Computed values

ordered YIn<sub>0.8</sub>Al<sub>0.2</sub> (P4/mmm)
functional: r²SCAN
n(Al 3p) per atom summed over filled states: 2.2
mean energy of the filled aluminum 3p states measured from the Fermi level: -2.30 eV

Sr<sub>2</sub>TiO<sub>9</sub>As<sub>2</sub> (Cc)
functional: r²SCAN
K/G: 2.00
longitudinal wave velocity: 5.82 km s⁻¹
shear-wave speed c<sub>s</sub>: 3.19 km s⁻¹
average acoustic velocity: 3.55 km s⁻¹
θ<sub>D</sub>: 448 K
minimum phonon thermal conductivity: 1.2 W/mK

Bi<sub>2</sub>In<sub>8</sub>Ag (C2/m)
functional: r²SCAN
mean Bader charge on silver atoms: -0.41 e
mean Bader charge on indium atoms: 0.14 e
mean Bader charge on bismuth atoms: -0.37 e

Ba<sub>2</sub>SrB<sub>2</sub>O<sub>6</sub> (R-3m)
functional: r²SCAN
energy separation between the two highest valence bands: 0.13 eV

YCa<sub>2</sub>KBr<sub>8</sub> (P2/m)
functional: r2SCAN+rVV10 shifted to the HSE06 gap
zero-frequency electronic refractive index: 1.77
high-frequency dielectric constant ε<sub>∞</sub>: 3.14
refractive index at 589 nm: 1.81
optical birefringence (λ → ∞): 0.027
Δn at 589 nm: 0.029
V<sub>d</sub>: 31

Sn<sub>7</sub>Cu<sub>4</sub>S<sub>16</sub> (R3m)
functional: r2SCAN shifted to the HSE06 gap
zero-frequency electronic refractive index: 3.15
high-frequency dielectric constant ε<sub>∞</sub>: 9.94
refractive index at 589 nm: 3.00
optical birefringence (λ → ∞): 0.211
Δn at 589 nm: 0.086
direct absorption onset at α = 1 μm⁻¹: 0.92 eV

ordered Hf<sub>0.5</sub>Zr<sub>0.5</sub>Fe (P4/mmm)
functional: r²SCAN
plasma frequency: 3.94 eV
root-mean-square Fermi velocity: 5.19 ×10⁵ m/s
ρ<sub>0λ</sub> product: 17.2 ×10⁻¹⁶ Ω m²
ħω_p,min: 3.37 eV
largest intraband plasma frequency: 4.19 eV
electrical resistivity times electron mean free path (ρ·λ) for transport along the best axis: 15.3 ×10⁻¹⁶ Ω m²

MnCeTlS<sub>3</sub> (Pnma)
functional: r²SCAN
formation energy from the elements: -1.50 eV/atom

CsTeSe<sub>3</sub> (P2<sub>1</sub>/c)
functional: r2SCAN+rVV10
C46: -2.0 GPa

Ho2Sn2O7 (Fd-3m)
functional: GW (G0W0@r2SCAN)
remark: 4f levels left out
calculated energy gap: 5.14 eV

Cu<sub>2</sub>Tl<sub>2</sub>KF<sub>7</sub> (I4/mmm)
functional: r²SCAN
formation energy from the elements: -2.09 eV/atom

RhGa<sub>2</sub>Ac<sub>3</sub>O<sub>9</sub> (P-3m1)
functional: r²SCAN
energy above the ground-state hull: 10 meV/atom
cohesive energy per atom: 5.90 eV/atom
ρ<sub>calc</sub>: 9.49 g cm⁻³
E<sub>form</sub> (SOC): -2.746 eV/atom

tetragonal PdIrNi₆ (P4/mmm, no. 123), 193Ir nuclear gamma resonance (NGR) spectrum
functional: r²SCAN
isomer shift (IS) at the Ir site relative to Ir metal: 0.77 mm/s

BaZnAlSi2 (I-4m2)
functional: r²SCAN
mean Bader charge on barium atoms: 1.17 e
mean Bader charge on zinc atoms: 0.05 e
mean Bader charge on aluminum atoms: 1.39 e
mean Bader charge on silicon atoms: -1.31 e

PtKRbC<sub>2</sub> (P3m1)
functional: r²SCAN
principal EFG component V<sub>zz</sub> at the Rb site: 6.54 ×10²¹ V/m²
Rb quadrupolar asymmetry parameter η<sub>Q</sub>: 0.00
magnitude of C<sub>Q</sub>(Rb): 21.1 MHz
highest ν<sub>NQR</sub>(Rb): 10.6 MHz
principal EFG component V<sub>zz</sub> at the K site: 2.59 ×10²¹ V/m²
K quadrupolar asymmetry parameter η<sub>Q</sub>: 0.00

MnN<sub>2</sub>H<sub>6</sub>F<sub>2</sub> (C2/m)
functional: r2SCAN+U+rVV10
energy offset ΔE to the next same-spin valence band: 0.96 eV

Ru2Zn3 (P4132)
functional: r²SCAN
ε<sub>2</sub> at 3 eV excluding the intraband (Drude) term: 19
ε<sub>2</sub> at 5 eV excluding the intraband (Drude) term: 12

YCuIn3 (I4mm)
functional: r²SCAN
remark: metallic, and in good metals electrons carry most of the heat
κ<sub>e</sub> (Wiedemann–Franz, 300 K): 39 W/mK
K/G: 2.02
longitudinal wave velocity: 4.09 km s⁻¹
shear-wave speed c<sub>s</sub>: 2.24 km s⁻¹
average acoustic velocity: 2.49 km s⁻¹
θ<sub>D</sub>: 263 K
minimum phonon thermal conductivity: 0.60 W/mK

TaHSeS (R3m)
functional: r2SCAN+rVV10
energy separation between the two highest valence bands: 0.67 eV

tetragonal GaTiHf₂ (P4/mmm, no. 123)
functional: r²SCAN
ε<sub>2</sub> at 0.5 eV excluding the intraband (Drude) term: 76
ε<sub>2</sub> at 0.75 eV excluding the intraband (Drude) term: 60
ε<sub>2</sub> at 1 eV excluding the intraband (Drude) term: 54
ε<sub>2</sub> at 1.25 eV excluding the intraband (Drude) term: 41
ε<sub>2</sub> at 1.5 eV excluding the intraband (Drude) term: 30
ε<sub>2</sub> at 2 eV excluding the intraband (Drude) term: 24

Ru<sub>2</sub>LaCP (Cmcm)
functional: r²SCAN
real part ε<sub>1</sub> of the complex permittivity for 633 nm light: 5.2
Im(ε) at 633 nm: 17

SnSr<sub>2</sub>O<sub>2</sub>Se<sub>2</sub> (C2/m)
functional: r²SCAN
energy above the ground-state hull: 62 meV/atom
cohesive energy per atom: 4.61 eV/atom
ρ<sub>calc</sub>: 5.33 g cm⁻³
E<sub>form</sub> (SOC): -2.094 eV/atom

CrTeSe (P21/m)
functional: HSE
calculated energy gap: 0.00 eV

CuZnS<sub>2</sub>O<sub>8</sub> (C2/m)
functional: r²SCAN
C46: 53.8 GPa

Cu<sub>5</sub>Mo (P4/mmm)
functional: r²SCAN
abs. cross section per particle volume (small sphere in water, 400–700 nm): 16 μm²/μm³
abs. cross section per particle volume (small sphere in water, 700–1350 nm): 3.5 μm²/μm³

Mg2Al2Te2S3 (P-3m1)
functional: r2SCAN+rVV10
effective mass of electrons: 0.39 m0

CsPt2S3 (R-3m)
functional: r2SCAN+rVV10
∂E<sub>g</sub>/∂p: -23.8 meV/GPa
calculated hydrostatic deformation potential of the gap (dE_g/dlnV): 0.85 eV
calculated slope of the minimum direct gap vs. ln(V/V<sub>0</sub>): 0.97 eV
bulk modulus under hydrostatic loading: 35.5 GPa

RaGdCuS3 (Cmcm)
functional: r2SCAN shifted to the HSE06 gap
zero-frequency electronic refractive index: 2.41
high-frequency dielectric constant ε<sub>∞</sub>: 5.79
refractive index at 589 nm: 2.55
optical birefringence (λ → ∞): 0.091
Δn at 589 nm: 0.113
direct absorption onset at α = 1 μm⁻¹: 2.81 eV

TaNbPd4 (Pmmm)
functional: r²SCAN
Ta 5d partial density of states at the Fermi level per eV per Ta atom: 0.93
Nb 4d partial density of states at the Fermi level per eV per Nb atom: 1.06
Pd 4d partial density of states at the Fermi level per eV per Pd atom: 0.23

C<sub>14</sub>H<sub>12</sub>Br<sub>2</sub>HgN<sub>2</sub>O<sub>4</sub> (C2/c)
functional: r2SCAN+rVV10
electron effective mass m<sub>e</sub>* at 12° from the (001) normal: 1.4 m0
electron effective mass m<sub>e</sub>* along the b direction: 2.7 m0
m<sub>e</sub>* (12° from [100]): 4.3 m0

Cu<sub>2</sub>ZrSc<sub>3</sub> (P4/mmm)
functional: r²SCAN
total magnetic moment per atom: 0.00 μB per atom

Fe<sub>2</sub>Zr<sub>3</sub> (P4/mmm)
functional: r²SCAN
mean Bader charge on zirconium atoms: 0.85 e
mean Bader charge on iron atoms: -1.27 e